First-principles data

wurtzite aluminum nitride, B–Ca defect pair (B_Al–Ca_Al), charge +1, spin 1, about C1 symmetry, nucleus: Al with 4 N at 1.84 to 1.92 Å, 1.88 Å from the atom with the most spin | DD-PBE0 on HSE06 geometries (remark: the isotropic part lacks core polarization) | a_iso(²⁷Al) -25.8 MHz | ²⁷Al dipolar hyperfine coupling b (A∥ = a_iso + 2b) 1.07 MHz